| crystal | space group | system | method | remark | energy of substitution [eV] |
|---|---|---|---|---|---|
| Cr2GaRbO8 | C2/m, No. 12 | point defect Sr_Rb, 1 out of 4 | hybrid DFT (HSE06) | doubtful: it includes the strain energy of another functional's geometry | -2.08 |
| Ti2ZrHfN4 | P4mm, No. 99 | point defect Pb_Ti (site 2 of 2), 1 out of 8 | r²SCAN+SOC | - | 7.86 |
| SnPd4Ca2Si3 | P-4m2, No. 115 | point defect As_Sn, 1 out of 4 | r²SCAN+rVV10 | - | -0.02 |
| GaIn8Ca2 | Cmmm, No. 65 | point defect Ge_In (site 3 of 3), 1 out of 24 | DFT (r2SCAN) | - | 0.49 |